Ti2CN [I4_1/amd], Sc diffusion via vacancies, ordered-alloy cell, substitutional defect at Ti as a complex with a Ti monovacancy by r2SCAN meta-GGA (remark: this method missed its lab check; diffusion in real samples may be far faster) → activation energy for diffusion including the vacancy formation energy relative to bulk titanium 10.17 eV
intermetallic Ru2Al3 [I4/mmm], Na diffusion via vacancies, Ru sublattice, paired with V_Ru, rich limits at the elemental references or the onset of spontaneous vacancy formation, other compounds not considered by RPBE on r²SCAN geometries (remark: the same calculation in r2SCAN missed its lab check; an upper bound; diffusion in real samples may be far faster) → activation energy of diffusion with equilibrium vacancies, Ru-rich 4.75 eV, activation energy of diffusion with equilibrium vacancies, Al-rich 3.06 eV